Computed values

BaLa(BO₃)₂ [R3̄] was studied in r2SCAN, where its wavelength of the reflectance dip equals 590 nm and its reflectance at the dip equals 2 %.
Mg₄AuIn₃ [P4/mmm] was studied in r2SCAN, where its wavelength of the reflectance dip equals 440 nm and its reflectance at the dip equals 75 %.
Within r2SCAN, HfRuPdGa [I-4m2] is found to have a wavelength of the reflectance dip of 470 nm and a reflectance at the dip of 45 %.
Within r2SCAN, CuAl₂S₄ [Fd3̄m] is found to have a wavelength of the reflectance dip of 680 nm and a reflectance at the dip of 2 %.
Within r²SCAN+rVV10, TiTeSe [P2/m] is found to have a wavelength of the reflectance dip of 450 nm and a reflectance at the dip of 33 %.
CaPd₂AsP [I4mm] was studied in r2SCAN, where its wavelength of the reflectance dip equals 450 nm and its reflectance at the dip equals 39 %.
Within r2SCAN, TaPd2Zn [P4/mmm] is found to have a wavelength of the reflectance dip of 390 nm and a reflectance at the dip of 41 %.
Within r2SCAN, CaAuGe₂ [Cmcm] is found to have a wavelength of the reflectance dip of 520 nm and a reflectance at the dip of 39 %.
Within r2SCAN, CoAuSb2 [P-3m1] is found to have a wavelength of the reflectance dip of 480 nm and a reflectance at the dip of 49 %.
La₂Ru₃B₅ [C2] was studied in r2SCAN, where its wavelength of the reflectance dip equals 410 nm and its reflectance at the dip equals 44 %.
Within r2SCAN, Ba₂Ag₅Al₄Ge [Amm2] is found to have a wavelength of the reflectance dip of 570 nm and a reflectance at the dip of 52 %.
BaPdBr5 [C2/c] was studied in r²SCAN+rVV10, where its wavelength of the reflectance dip equals 440 nm and its reflectance at the dip equals 11 %.
Within r2SCAN, Sr3Au2Ga4 [C2/m] is found to have a wavelength of the reflectance dip of 410 nm and a reflectance at the dip of 29 %.
Within r2SCAN, YNi₂In₃ [P6/mmm] is found to have a wavelength of the reflectance dip of 740 nm and a reflectance at the dip of 43 %.
Within r2SCAN, HfZrNi₄Ga₂ [P6̄m2] is found to have a wavelength of the reflectance dip of 610 nm and a reflectance at the dip of 39 %.
Within r2SCAN, Sc₂NiAg [P4/mmm] is found to have a wavelength of the reflectance dip of 500 nm and a reflectance at the dip of 34 %.
Within r2SCAN, Ba₂PtIn [Amm2] is found to have a wavelength of the reflectance dip of 440 nm and a reflectance at the dip of 38 %.
Y₅Pt₂Bi [I4/mcm] was studied in r2SCAN, where its wavelength of the reflectance dip equals 520 nm and its reflectance at the dip equals 35 %.
Within r2SCAN, SmPdHg [P6̄2m] is found to have a wavelength of the reflectance dip of 460 nm and a reflectance at the dip of 44 %.
Ba₃Pd₂O₇ [I4/mmm] was studied in r2SCAN, where its wavelength of the reflectance dip equals 440 nm and its reflectance at the dip equals 13 %.
BaCdGe [P6₃/mmc] was studied in r2SCAN, where its wavelength of the reflectance dip equals 480 nm and its reflectance at the dip equals 37 %.
Sr₂LaAg₃ [Cmmm] was studied in r2SCAN, where its wavelength of the reflectance dip equals 530 nm and its reflectance at the dip equals 38 %.
Ti₂CoCu [P4/mmm] was studied in r2SCAN, where its wavelength of the reflectance dip equals 620 nm and its reflectance at the dip equals 41 %.
Within r2SCAN, LaCuSi [P-6m2] is found to have a wavelength of the reflectance dip of 520 nm and a reflectance at the dip of 39 %.